Calculated properties

PET-MAD-S 1.6 (machine-learned potential) predicts that Sc2O3 (R-3c, no. 167) has a lowest optical-branch frequency at the BZ center (negative for an imaginary mode) of 207.2 cm⁻¹.

GFN1-xTB (tight binding) gives Ga3AlN4 (P-43m, no. 215) a lowest optical-branch frequency at the BZ center (negative for an imaginary mode) of 120.6 cm⁻¹.

PET-OMAD-S+D3(BJ) (machine-learned potential) predicts that AgTaS3 (R3c, no. 161) has a lowest optical-branch frequency at the BZ center (negative for an imaginary mode) of 38.58 cm⁻¹.

LDA gives Al3AsSb2 (P3m1, no. 156) (+3% biaxial strain parallel to (11-20)) a lowest optical-branch frequency at the BZ center (negative for an imaginary mode) of 50.38 cm⁻¹.

PBEsol gives Bi3Sb5 (R3m, no. 160) a lowest optical-branch frequency at the BZ center (negative for an imaginary mode) of 32.85 cm⁻¹.

MACE-MPA-0+D3(BJ) (machine-learned potential) gives Sr2ZrPbO6 (P4/mmm) a lowest optical-branch frequency at the BZ center (negative for an imaginary mode) of -183.3 cm⁻¹.

SevenNet-0 (machine-learned potential) predicts that AuCoSe2 (Amm2) (remark: doubtful: it relaxed to a cell whose proportions differ from the given one's by over 8%) has a lowest optical-branch frequency at the BZ center (negative for an imaginary mode) of -81.43 cm⁻¹.

PBEsol predicts that wurtzite GaP (P63mc) (+2% biaxial strain in the (10-10) plane) has a lowest optical-branch frequency at the BZ center (negative for an imaginary mode) of 77.02 cm⁻¹.